Q: What does LDA give for Ag$_2$CuSnTe$_4$ (Ama2) (remark: doubtful: it includes the strain energy of another functional's geometry)?
A: The relative energy vs. I$\bar{4}$2m ordering is 0.036 meV atom⁻¹.

Task: estimate the r2SCAN result for Ga$_3$BP$_4$ (I$\bar{4}$2m) (at 12 GPa).
Answer: hole eff. mass (directional harmonic avg.) 0.265 m₀